Computed values

| Compound | Symmetry | Functional | Remark | Long-wavelength LO phonon frequency ω$_{LO}$ [cm⁻¹] |
|---|---|---|---|---|
| Cl$_{4}$OW | I4 | HSEsol | the highest of several in any direction | 958 |
| tetragonal BiBrO | - | r²SCAN+D4 | the highest of several in any direction | 525 |
| xenotime-type O$_{4}$PSc | - | revPBE | the highest of several in any direction | 1136 |
| rock salt NTi | - | PBE+D3 | the same as its TO mode, since it is a metal in this method | 538 |
| orthorhombic K$_{3}$S$_{4}$Sb | - | PBE0 | the highest of several in any direction | 401 |
| S$_{3}$SnZr | Pnma | r²SCAN0 | the highest of several in any direction | 350 |
| trigonal F$_{6}$Li$_{2}$Zr | - | HSEsol | the highest of several in any direction | 643 |
| alpha-KHF2 | I4/mcm | LDA | the highest of several in any direction | 1979 |